Calculated properties

Within r²SCAN+rVV10, a t-HfO2 (101) slab in vacuum (P42/nmc, 6 cation layers) ((hkl) referred to 3.6 × 3.6 × 5.2 Å, 2 H2O taken up on each face, 2 Al-for-Hf substitution and 1 O vacancy per 45 Å² cell, dopants in the middle layers) (remark: not checked against measurements) is found to have a mean CN_eff(Al) of 4.05, a ⟨d_bond⟩ of Al of 1.809 angstrom, an average net Bader charge per Al atom of 2.50 e, a minimum Al–Al separation of 5.10 angstrom, a distance from the O vacancy to the nearest Al atom of 4.05 angstrom and a mean bond-vector change far from the dopant atoms of 0.13 angstrom.
Within rev-vdW-DF2, Ni(dmap)2 adsorbed on Ni/Si-terminated NiSi(111) precovered with 1.3 dmap per nm² (1.54 nm² cell, dmap: 1-dimethylamino-2-propoxide) (remark: this method missed its lab check on clean surfaces; an adsorbed state may be short-lived) is found to have a coverage-induced change in adsorption energy from the clean surface (positive if weaker) of 0.43 eV.
The reaction La-O + NH3 → La-NH2 + H-O of one molecule with one La-O bond in amorphous La2Hf2O7 (at one 2.57 Å bond picked as typical, with the attacked La bonded to 6 O, and the leaving O to 4 La at angles of 97°, 98° and 146° to the bond) was studied in PBE0-D3(BJ) on r²SCAN+rVV10 geometries (remark: a learned potential made the glass; the attacked bond doesn't fully break; a higher saddle may lie on the way), where its computed band gap E_g at Γ for the transition structure equals 5.21 eV.
Within r2SCAN, an O atom (bonded to 3 In and 1 Zn; 2.75 Å from the defect) at interstitial H (charge -1; as a hydroxyl; nearest metals In at 2.4 Å, In at 2.7 Å, In at 2.7 Å, In at 2.8 Å and Zn at 2.8 Å) in amorphous In-Zn oxide (In:Zn = 2:1) (remark: not checked against measurements; a learned potential made the glass; the structure isn't a minimum in HSE06; it may ionize in a larger cell; metals trap two of the electrons, and in HSE06 such forms are almost never as stable as charge +1; without the cell's charged background, about 0.2 eV higher per unit of positive charge; with the core hole its sign may differ) is found to have an initial-state chemical shift of the O 1s binding energy from its mean in the defect-free film of 0.03 eV and an initial-state ΔBE(O 1s) vs. the same atom without the defect of 0.03 eV.
Within HSE06, Cd on Ga's site next to interstitial Ga in wurtzite GaN (P63mc) (in its lowest form at each charge) (remark: not checked against measurements) is found to have a lowest principal value of the elastic dipole tensor for q = +2, E_F = E_VBM (positive = expansive) of 24.7 eV, an intermediate principal double-force moment of the defect (elastic dipole, positive = expansive), charge +2, Fermi level at the top of the valence band of 26.2 eV and a largest principal elastic dipole component, q = +2, Fermi level referenced to and set at the VBM (positive sign for lattice dilation) of 28.4 eV.
Within rev-vdW-DF2 + harmonic transition-state theory, outward diffusion of F at the Al-terminated Al3Ti(110) surface (1.4 F atoms/nm², from its most stable site 2.15 to 5 Å deep to that up to 2.15 Å deep) (remark: not checked against measurements; almost no barrier, so only a formal rate) is found to have a lg(k/s⁻¹) at 200 °C of 12.6, a lg(k/s⁻¹) at 300 °C of 12.7 and a lg(k/s⁻¹) at 400 °C of 12.7.
An ordered substitutional alloy with Bi occupying 1/8 of the As sites in GaAs (F-43m) (Ga8As7Bi (F-43m), uncharged cell, stretched in the [111] direction with all other strains free to relax) was studied in r2SCAN (remark: on a coarse k-mesh that may miss the band edges), where its energy gap E_g at the strain where the r2SCAN stress is largest (top of the filled states to bottom of the empty states, vanishing if the solute adds free electrons or holes) equals 0.00 eV.
Within LAK ΔSCF on r²SCAN geometries, an O atom (of a hydroxyl; neighbours Zn at 2.14 Å (which has 4 O), In at 2.22 Å (6 O), Zn at 2.23 Å (5 O); H at 0.965 Å; 0.97 Å from the defect) at interstitial H (charge -1; as a hydroxyl; nearest metals Ga at 2.6 Å, In at 2.7 Å, In at 2.7 Å, Zn at 2.8 Å and Zn at 2.8 Å) in amorphous phase of In-Ga-Zn-O with 3:1:2 cation stoichiometry (remark: a learned potential made the glass; metals trap two of the electrons, and in HSE06 such forms are almost never as stable as charge +1; includes a lasting rearrangement of the glass; without the cell's charged background, about 0.2 eV higher per unit of positive charge) is found to have an O 1s core-level binding energy shift relative to the O average in the defect-free film of 1.31 eV.
An N atom (in C2H6N; bonded to 2 C, and to Hf of the surface) of the adsorbed product of the step ZrCp(NMe2)3 → Zr(C5H5)(NMe2)2* + NMe2* on bare monoclinic-phase HfO2 (-111) substrate (adsorption density 0.76 nm⁻²) was studied in PBEsol ΔSCF on r²SCAN+rVV10 geometries (remark: its lab check passed, but had no case like this; the product may have lower forms), where its N 1s binding energy (referenced to the vacuum level of the adsorbate-free surface, calibrated to one measured line) equals 402.35 eV.
The reaction Hf-O + H2 → Hf-H + H-O of one molecule with one Hf-O bond in a-Hf2Si2O5N2 (one representative reaction site, r(Hf–O) = 2.11 Å, first shell of attacked Hf: 4 O + 2 N, of leaving O: 1 Si + 2 Hf, at 97° and 100° from the O–Hf bond) was studied in r²SCAN+rVV10 (remark: barely checked against measurements; a learned potential made the glass; other bonds change too; probably about 0.2 eV too low, to judge by coupled cluster on molecules; the search is unsure in glasses with a metal; includes the molecule's move from another atom, where it may react more easily), where its barrier height from the molecule's lowest-energy configuration adjacent to the bond equals 2.22 eV.
Within HSE06, a substitutional manganese impurity at the titanium site in anatase TiO2 (I41/amd) (M_tot = 3 μ_B at q = 0, M_tot = 4 μ_B at q = -1) (remark: the host also self-traps holes; such values missed their lab check) is found to have a spectral width of the emission at T = 0 K (h⁺ capture, initial q = -1) of 0.60 eV.
atomic Si adsorbed on Si-terminated Mo3Si(110) precovered with 17.7 Si per nm² (1.35 nm² cell) was studied in optB88-vdW//rev-vdW-DF2 (remark: the same calculation in rev-vdW-DF2 missed its lab check on clean surfaces; the surface itself rearranges; the search may have missed a lower arrangement of the layer), where its E_f (vs. SiH4(g), H2(g)) equals -0.05 eV and its coverage-induced change in adsorption energy from the clean surface (positive if weaker) equals 0.33 eV.
gaseous VO(OMe)3 (name: trimethoxooxovanadium) was studied in G0W0@ωB97X-D3(BJ)//ωB97X-D3(BJ) (remark: not checked against measurements), where its BE of occupied level 1 (levels counted from the highest, degeneracies grouped) equals 10.2 eV, its BE of occupied level 2 (levels counted from the highest, degeneracies grouped) equals 10.8 eV, its BE of occupied level 3 (levels counted from the highest, degeneracies grouped) equals 11.3 eV, its BE of occupied level 4 (levels counted from the highest, degeneracies grouped) equals 11.9 eV, its BE of occupied level 5 (levels counted from the highest, degeneracies grouped) equals 12.5 eV and its BE of occupied level 6 (levels counted from the highest, degeneracies grouped) equals 13.3 eV.
Within HISS, an O monovacancy close to the am-Al2O3/beta-Ga2O3(-201) heterointerface (1.4 Å into the amorphous Al2O3 from interface 1, at a site bonded to 3 Al, Fermi level at the VBM of β-Ga2O3, against O2 molecules) (remark: one site in one model; a lower structure may be missing; not checked against measurements) is found to have a formation energy (q = +2) of -1.86 eV.
Within PBEsol (partly with r²SCAN force constants) + T-matrix and Boltzmann transport, interstitial gold in beta-Si3N4 (q = +1, n_def = 1 × 10²⁰ cm⁻³, no scattering by free carriers) (remark: the same calculation in r2SCAN missed its lab check on dopants that give free carriers; the defect's scattering is probably a little low; this method makes the pure crystal's conductivity far too high) is found to have a mode-averaged phonon-defect scattering rate at 2 THz with only the interatomic force constants (IFCs) perturbed of 0.78 ns⁻¹, a mode-averaged phonon-defect scattering rate at 3 THz with only the interatomic force constants (IFCs) perturbed of 11 ns⁻¹, a mode-averaged phonon-defect scattering rate at 4 THz with only the interatomic force constants (IFCs) perturbed of 6.8 ns⁻¹, a mode-averaged phonon-defect scattering rate at 6 THz with only the interatomic force constants (IFCs) perturbed of 19 ns⁻¹, a mode-averaged phonon-defect scattering rate at 8 THz with only the interatomic force constants (IFCs) perturbed of 21 ns⁻¹ and a mode-averaged phonon-defect scattering rate at 12 THz with only the interatomic force constants (IFCs) perturbed of 41 ns⁻¹.
Within RPBE//rev-vdW-DF2, the reaction Rh(PF3)* → Rh* + PF3* on Al/Rh-terminated RhAl(110) precovered with 7.9 P per nm² (cell cross-section 1.01 nm^2) (remark: the layer has a lower arrangement that the search missed; the surface itself rearranges; counts from the reactant's rearranged layer; the top may be too high, as its layer is in a higher form than the reactant's; the search may have missed a lower arrangement of the layer; the barrier may be too low, as DFT didn't follow the whole path; it binds differently on the clean surface) is found to have a difference in gas-referenced transition-state energy between the covered and clean surfaces (covered − clean) of -0.39 eV.
the gas-phase insertion NbH3Cp2 + SiCl2 → NbH2(SiHCl2)Cp2 was studied in PBE0-D3(BJ)//ωB97X-D3(BJ) (remark: the same calculation in ωB97M-V missed its lab check on transition metals' reaction enthalpies), where its enthalpy of reaction at 298 K equals -240.6 kJ/mol.
A substitutional oxygen impurity at the phosphorus site complexed with a substitutional sulfur impurity at the phosphorus site in zinc-blende GaP (F-43m) (charge +1, spin 1/2, about Cs symmetry, nucleus: O with 3 Ga at 2.00 to 2.01 Å, part of the defect, 2.84 Å from the atom with the most spin) was studied in DD-PBE0 on HSE06 geometries (remark: this charge is never the stable one), where its isotropic ¹⁷O HFCC equals -138 MHz, its ¹⁷O anisotropic HFCC A_aniso (A∥ = A_iso + 2A_aniso) equals -9.23 MHz, its ¹⁷O nuclear quadrupole coupling e²Qq/h equals 6.18 MHz and its net unpaired spin inside the atomic Voronoi polyhedron equals 0.100 electrons.
the second intermediate in the aqueous cleavage of the Si-Sb bond of SiH2(OH)-SbH2 (a cluster model of antimony-doped silicon) by acid hydrolysis with H3O⁺ (3 further explicit waters, etchant at 1 mol/L, associative path; at this point: adduct) was studied in B3LYP-D4/C-PCM, where its Si–Sb distance to the leaving group equals 2.680 angstrom.
An O atom (bonded to 4 Zn; 3.05 Å from the defect) at interstitial H (charge -1; as a hydroxyl; nearest metals Zn at 2.2 Å, Zn at 2.4 Å, Zn at 2.5 Å, Zn at 2.5 Å and Zn at 2.6 Å) in a-InZnO (In:Zn = 1:2) was studied in r2SCAN (remark: not checked against measurements; a learned potential made the glass; it may ionize in a larger cell; metals trap two of the electrons, and in HSE06 such forms are almost never as stable as charge +1; includes a lasting rearrangement of the glass; without the cell's charged background, about 0.2 eV higher per unit of positive charge; with the core hole its sign may differ), where its initial-state chemical shift of the O 1s binding energy from its mean in the defect-free film equals -0.05 eV and its initial-state ΔBE(O 1s) vs. the same atom without the defect equals 0.09 eV.
the cleavage of the Si–O bond of Si(OH)2F-OH by H3PO4 in the presence of H3O⁺ in water (reactants plus 3 explicit H2O, preformed etchant complex conc. 1 M, associative mechanism) was studied in ωB97M-V/C-PCM//B3LYP-D4 (remark: this method missed its lab check), where its ΔG_RC relative to isolated reactants (T = 25 °C) equals 26.7 kJ/mol, its Gibbs free energy change at 25 °C from the separated reactants to transition state 1 (Si-O bond-forming step) equals 57.9 kJ/mol, its relative free energy ΔG of the adduct IM1 at 25 °C (separated reactants taken as zero) equals 40.3 kJ/mol, its ΔG of TS2 vs. separated reactants (H transfer, 25 °C) equals 52.3 kJ/mol, its ΔG of the second intermediate vs. separated reactants (adduct, 25 °C) equals 32.6 kJ/mol and its Gibbs free energy change for forming the third intermediate (adduct) from the isolated reactants at 25 °C equals 26.3 kJ/mol.
An O atom (bonded to 2 In and 1 Ga; 3.54 Å from the defect) at interstitial H (charge -1; as a hydroxyl; nearest metals In at 2.6 Å, In at 2.6 Å, In at 2.7 Å, In at 2.8 Å and In at 3.1 Å) in amorphous In-Ga-Zn oxide (In:Ga:Zn = 10:1:1) was studied in r2SCAN (remark: not checked against measurements; a learned potential made the glass; it may ionize in a larger cell; metals trap two of the electrons, and in HSE06 such forms are almost never as stable as charge +1; without the cell's charged background, about 0.2 eV higher per unit of positive charge; with the core hole its sign may differ), where its initial-state chemical shift of the O 1s binding energy from its mean in the defect-free film equals 0.32 eV and its initial-state ΔBE(O 1s) vs. the same atom without the defect equals 0.30 eV.
An O atom (neighbours Ga at 1.91 Å (which has 4 O), Ga at 1.92 Å (4 O), In at 2.28 Å (5 O), In at 2.38 Å (6 O)) in amorphous phase of In-Ga-Zn-O with 1:2:1 cation stoichiometry (pristine, quenched model 5, 1 eV broadening, energies calibrated against the measured ZnO peak) was studied in r²SCAN with half a core hole (remark: such values missed their lab check; a learned potential made the glass), where its X-ray absorption onset E_onset at the O K edge (0.25 Mb criterion) equals 532.32 eV, its normalized first moment of the O K-edge XAS spectrum over 528–548 eV equals 538.86 eV, its position of the 1st of 4 absorption peaks at the O K edge equals 533.9 eV, its E_peak (O K-edge XAS, 2nd of 4 peaks) equals 536.5 eV, its hν at O K-edge XAS peak 3 of 4 equals 538.7 eV and its X-ray absorption peak energy E_p (O K edge, 4th of 4 peaks) equals 545.8 eV.
The etch step (*GeH)(*Si)2Si(OH) + H2O(g) + H2O(g) → (*Si)2Si(OH)2 + *GeH2 + H2O(g) (H2O breaking the Si-Ge dimer bond, with a second H2O as the proton's relay) on OH/H-terminated Si0.5Ge0.5(100) (OH on Si and H on Ge in each dimer, alternating sides of the row) (Si site with initial bond lengths Si–O 1.66 Å, Si–Si 2.35 and 2.36 Å, Si–Ge 2.47 Å, cleavage of the 2.47 Å bond, 1.22 nm² surface cell) was studied in rev-vdW-DF2//r²SCAN+rVV10 (remark: not checked against measurements; one random arrangement of the alloy), where its pre-reaction coadsorption energy of the two molecules (negative values indicate binding) equals -1.28 eV, its energy of the separated products relative to the separated reactants equals -0.93 eV, its adsorbed product complex energy with respect to the isolated reactants equals -1.25 eV and its desorption energy of the gas-phase product equals 0.32 eV.